We ran HSE06 on a neutral Pd-on-Al antisite defect (Pd<sub>Al</sub>) in YPd<sub>2</sub>Al<sub>3</sub> (P6/mmm) (54-atom cell, from the pure elements) (remark: doubtful: it includes the strain energy of another functional's geometry) and found that its formation enthalpy is 0.01 eV.
When a neutral In-on-Al antisite defect (In<sub>Al</sub>) (next to 4 As) in In<sub>5</sub>Al<sub>2</sub>As<sub>6</sub>Sb (Cm) (28-atom cell, from the pure elements) is calculated with SevenNet-l3i5 (machine-learned potential), the formation enthalpy is 0.48 eV.
When a neutral vacancy on the P sublattice (V<sub>P</sub>) (5-fold site) in Ca<sub>2</sub>Ir<sub>4</sub>ZnP<sub>3</sub> (P-4m2) (30-atom cell, from the pure elements) is calculated with PET-OMat-S (machine-learned potential), the formation enthalpy is 2.66 eV.
We ran PET-MAD-S 1.6 (machine-learned potential) on a neutral K-on-Cs antisite defect (K<sub>Cs</sub>) in CsKCdSn (Amm2) (32-atom cell, from the pure elements) and found that its formation enthalpy is -0.01 eV.
When a neutral vacancy on the Pd sublattice (V<sub>Pd</sub>) (site 1 of 5) in MgZr<sub>3</sub>Pd<sub>12</sub> (P4/mmm) (32-atom cell, from the pure elements) is calculated with r2SCAN, the formation enthalpy is 1.74 eV.
We ran HSE06 on a neutral vanadium-on-Hf antisite defect in HfV<sub>3</sub>Ga<sub>2</sub>N<sub>2</sub> (P3m1) (32-atom cell, from the pure elements) (remark: doubtful: it includes the strain energy of another functional's geometry) and found that its formation enthalpy is 0.40 eV.
When a neutral vacancy on the Al sublattice (V<sub>Al</sub>) (site 2 of 2) in TiPd<sub>4</sub>Al<sub>3</sub> (R-3m) (32-atom cell, from the pure elements) is calculated with PBEsol, the formation enthalpy is 2.20 eV.
We ran r2SCAN on a neutral Ge vacancy (site 5 of 11) in SnGe11 (Pm) (24-atom cell, Sn-rich) and found that its formation enthalpy is 2.74 eV.